Simulation summary

Compound & Space group & Functional & Result & measured \\
\hline
zinc-blende SiGe & F-43m & PBEsol & ρ$_{calc}$ 3.936 g/cm³; mean nearest-neighbour distance 2.399 Å; mean nearest-neighbour (NN) distance of germanium for a coordination number of 4 2.399 Å; mean nearest-neighbour (NN) distance of silicon for a coordination number of 4 2.399 Å & - \\
InGa3Sb4 & P-43m & r²SCAN & ρ$_{calc}$ 5.540 g/cm³; mean nearest-neighbour distance 2.689 Å; lattice parameter a 6.241 Å; mean nearest-neighbour (NN) distance of gallium for a coordination number of 4 2.674 Å & - \\
TiW$_3$Ge$_8$ & Pm, no. 6 & PBEsol & ρ$_{calc}$ 10.40 g/cm³; mean nearest-neighbour distance 2.587 Å; lattice parameter a 6.384 Å; b lattice parameter 3.421 Å; cell parameter along the c axis 8.634 Å; angle β between the conventional lattice vectors a and c 90.05 deg & - \\
L12 Zr$_3$Al & - & PBEsol & ρ$_{calc}$ 6.145 g/cm³; mean nearest-neighbour distance 3.063 Å; lattice parameter a 4.331 Å; mean nearest-neighbour (NN) distance of zirconium for a coordination number of 12 3.063 Å; mean nearest-neighbour (NN) distance of aluminum for a coordination number of 12 3.063 Å & density = 5.971 g/cm³ (X-ray density), a = 4.37 Å (L1_2) \\
BaSr$_3$In$_2$Ta$_2$O$_{12}$ & I4mm, no. 107 & PBE & ρ$_{calc}$ 6.846 g/cm³; mean nearest-neighbour distance 2.174 Å; lattice parameter a 5.836 Å; cell parameter along the c axis 16.86 Å; mean nearest-neighbour (NN) distance of barium for a coordination number of 12 2.967 Å; mean nearest-neighbour (NN) distance of strontium for a coordination number of 12 2.945 Å & - \\
NaLiSn$_4$As$_4$ & P2/m, no. 10 & PBE & ρ$_{calc}$ 5.212 g/cm³; mean nearest-neighbour distance 2.769 Å; lattice parameter a 7.057 Å; b lattice parameter 4.032 Å; cell parameter along the c axis 9.262 Å; angle β between the conventional lattice vectors a and c 103.4 deg & - \\
ordered CuSe$_{1.5}$S$_{0.5}$ & Pm, no. 6 & PBE & ρ$_{calc}$ 5.703 g/cm³; mean nearest-neighbour distance 2.357 Å; lattice parameter a 4.972 Å; b lattice parameter 3.757 Å; cell parameter along the c axis 6.174 Å; angle β between the conventional lattice vectors a and c 90.07 deg & - \\
LuZrPtAu$_3$ & Cm, no. 8 & PBE & ρ$_{calc}$ 15.10 g/cm³; mean nearest-neighbour distance 2.863 Å; lattice parameter a 9.556 Å; b lattice parameter 3.588 Å; cell parameter along the c axis 7.275 Å; angle β between the conventional lattice vectors a and c 111.9 deg & - \\
AgAu & P6$_3$/mmc, no. 194 & LDA & ρ$_{calc}$ 15.54 g/cm³; mean nearest-neighbour distance 2.841 Å; lattice parameter a 2.841 Å; cell parameter along the c axis 9.321 Å; mean nearest-neighbour (NN) distance of gold for a coordination number of 12 2.845 Å; mean nearest-neighbour (NN) distance of silver for a coordination number of 12 2.845 Å & - \\
Cs3LaLu2S6 & C2/m & PBEsol & ρ$_{calc}$ 5.280 g/cm³; mean nearest-neighbour distance 2.884 Å; lattice parameter a 7.037 Å; b lattice parameter 12.19 Å; cell parameter along the c axis 8.261 Å; angle β between the conventional lattice vectors a and c 106.5 deg & - \\
ordered Mg$_{0.75}$Cd$_{0.25}$O & Pm$\bar{3}$m, no. 221 & r²SCAN & ρ$_{calc}$ 4.884 g/cm³; mean nearest-neighbour distance 2.196 Å; lattice parameter a 4.393 Å; mean nearest-neighbour (NN) distance of magnesium for a coordination number of 6 2.196 Å; mean nearest-neighbour (NN) distance of cadmium for a coordination number of 6 2.196 Å & - \\
SiC$_3$ & Fmm2, no. 42 & LDA & ρ$_{calc}$ 3.230 g/cm³; mean nearest-neighbour distance 1.641 Å; lattice parameter a 2.749 Å; b lattice parameter 6.716 Å; cell parameter along the c axis 7.141 Å; mean nearest-neighbour (NN) distance of silicon for a coordination number of 4 1.857 Å & - \\
HfZrSi$_2$O$_8$ & Imm2, no. 44 & PBEsol & ρ$_{calc}$ 6.151 g/cm³; mean nearest-neighbour distance 1.807 Å; lattice parameter a 6.373 Å; b lattice parameter 6.406 Å; cell parameter along the c axis 6.003 Å; mean nearest-neighbour (NN) distance of silicon for a coordination number of 6 1.844 Å & - \\
In$_2$SiGeO$_7$ & Cm, no. 8 & PBE & ρ$_{calc}$ 5.168 g/cm³; mean nearest-neighbour distance 1.775 Å; lattice parameter a 6.721 Å; b lattice parameter 8.863 Å; cell parameter along the c axis 4.889 Å; angle β between the conventional lattice vectors a and c 102.5 deg & - \\
rock-salt zinc(II) oxide & - & PBE & ρ$_{calc}$ 6.619 g/cm³; mean nearest-neighbour distance 2.169 Å; mean nearest-neighbour (NN) distance of zinc for a coordination number of 6 2.169 Å & density = 6.91 g/cm³ (rock salt) \\
BaPbSr$_2$Hf$_4$O$_{12}$ & I4/mmm, no. 139 & PBE & ρ$_{calc}$ 8.174 g/cm³; mean nearest-neighbour distance 2.246 Å; lattice parameter a 5.894 Å; cell parameter along the c axis 16.68 Å; mean nearest-neighbour (NN) distance of barium for a coordination number of 12 2.974 Å; mean nearest-neighbour (NN) distance of lead for a coordination number of 12 2.970 Å & - \\
YAlIn$_2$N$_4$ & Cmmm, no. 65 & PBE & ρ$_{calc}$ 6.781 g/cm³; mean nearest-neighbour distance 2.217 Å; lattice parameter a 6.536 Å; b lattice parameter 9.117 Å; cell parameter along the c axis 3.300 Å; mean nearest-neighbour (NN) distance of aluminum for a coordination number of 6 2.190 Å & - \\
In$_2$GaAl$_2$Sb$_5$ & Cm, no. 8 & PBE & ρ$_{calc}$ 4.913 g/cm³; mean nearest-neighbour distance 2.729 Å; lattice parameter a 23.44 Å; b lattice parameter 4.516 Å; cell parameter along the c axis 6.384 Å; angle β between the conventional lattice vectors a and c 105.8 deg & - \\
InBi$_2$GaO$_6$ & R3, no. 146 & PBE & ρ$_{calc}$ 8.377 g/cm³; mean nearest-neighbour distance 2.109 Å; lattice parameter a 5.762 Å; cell parameter along the c axis 14.45 Å; mean nearest-neighbour (NN) distance of indium for a coordination number of 6 2.212 Å; mean nearest-neighbour (NN) distance of bismuth for a coordination number of 6 2.415 Å & - \\
Sc2InGaAl2N6 & Amm2 & PBE & ρ$_{calc}$ 5.364 g/cm³; mean nearest-neighbour distance 2.070 Å; lattice parameter a 4.432 Å; b lattice parameter 4.436 Å; cell parameter along the c axis 12.99 Å; mean nearest-neighbour (NN) distance of indium for a coordination number of 6 2.236 Å & - \\
ordered Al$_{0.75}$In$_{0.25}$As & P$\bar{4}$3m, no. 215 & PBE & ρ$_{calc}$ 4.132 g/cm³; mean nearest-neighbour distance 2.512 Å; lattice parameter a 5.839 Å; mean nearest-neighbour (NN) distance of indium for a coordination number of 4 2.637 Å; mean nearest-neighbour (NN) distance of aluminum for a coordination number of 4 2.494 Å & - \\
Sc$_6$Ga$_2$AlInN$_{10}$ & Amm2, no. 38 & r²SCAN & ρ$_{calc}$ 5.223 g/cm³; mean nearest-neighbour distance 2.149 Å; lattice parameter a 4.449 Å; b lattice parameter 4.451 Å; cell parameter along the c axis 22.19 Å; mean nearest-neighbour (NN) distance of aluminum for a coordination number of 6 2.179 Å & - \\
ZnCdP$_2$O$_7$ & C2, no. 5 & PBE & ρ$_{calc}$ 4.445 g/cm³; mean nearest-neighbour distance 1.657 Å; lattice parameter a 6.741 Å; b lattice parameter 8.681 Å; cell parameter along the c axis 4.590 Å; angle β between the conventional lattice vectors a and c 101.9 deg & - \\
RbCd4As3 & P4/mmm & PBE & ρ$_{calc}$ 5.605 g/cm³; mean nearest-neighbour distance 2.903 Å; lattice parameter a 4.566 Å; cell parameter along the c axis 10.80 Å; mean nearest-neighbour (NN) distance of cadmium for a coordination number of 5 2.907 Å & - \\
CeZr3O8 & Pm-3m & PBEsol & ρ$_{calc}$ 6.591 g/cm³; mean nearest-neighbour distance 2.217 Å; lattice parameter a 5.149 Å; mean nearest-neighbour (NN) distance of cerium for a coordination number of 8 2.287 Å; mean nearest-neighbour (NN) distance of zirconium for a coordination number of 8 2.211 Å & - \\
HfZr$_3$Si$_4$C$_8$ & Cm, no. 8 & PBEsol & ρ$_{calc}$ 5.416 g/cm³; mean nearest-neighbour distance 1.955 Å; lattice parameter a 21.68 Å; b lattice parameter 3.295 Å; cell parameter along the c axis 5.802 Å; angle β between the conventional lattice vectors a and c 102.1 deg & - \\
Zr2Br3Cl5 & P1 & PBE+D3(BJ) & ρ$_{calc}$ 3.393 g/cm³; mean nearest-neighbour distance 2.440 Å; lattice parameter a 6.298 Å; b lattice parameter 6.469 Å; cell parameter along the c axis 7.594 Å; mean nearest-neighbor distance d$_{NN}$(Cl) 2.431 Å & - \\
ordered Hf$_{0.25}$Zr$_{0.75}$O$_2$ & I$\bar{4}$2m, no. 121 & PBE & ρ$_{calc}$ 6.976 g/cm³; mean nearest-neighbour distance 2.075 Å; lattice parameter a 5.115 Å; cell parameter along the c axis 10.56 Å; mean nearest-neighbour (NN) distance of hafnium for a coordination number of 4 2.072 Å; mean nearest-neighbour (NN) distance of zirconium for a coordination number of 4 2.077 Å & - \\
Ru$_3$HgB & Pm$\bar{3}$m, no. 221 & PBE & ρ$_{calc}$ 12.00 g/cm³; mean nearest-neighbour distance 2.244 Å; mean nearest-neighbour (NN) distance of boron for a coordination number of 6 2.073 Å & - \\
Ga$_8$Te$_2$SeS$_5$ & P3m1, no. 156 & PBE+D3(BJ) & ρ$_{calc}$ 4.568 g/cm³; mean nearest-neighbour distance 2.429 Å; lattice parameter a 3.747 Å; cell parameter along the c axis 31.46 Å; mean nearest-neighbour (NN) distance of selenium for a coordination number of 3 2.465 Å; mean nearest-neighbour (NN) distance of sulfur for a coordination number of 3 2.390 Å & - \\
TaNbCN & Cm & PBE & ρ$_{calc}$ 11.07 g/cm³; mean nearest-neighbour distance 2.243 Å; lattice parameter a 6.007 Å; b lattice parameter 5.749 Å; cell parameter along the c axis 5.209 Å; angle β between the conventional lattice vectors a and c 90.01 deg & - \\
ordered GaSb$_{0.25}$As$_{0.75}$ & P$\bar{4}$3m, no. 215 & PBE & ρ$_{calc}$ 5.141 g/cm³; mean nearest-neighbour distance 2.528 Å; lattice parameter a 5.868 Å; mean nearest-neighbour (NN) distance of arsenic for a coordination number of 4 2.514 Å; mean nearest-neighbour (NN) distance of antimony for a coordination number of 4 2.624 Å & - \\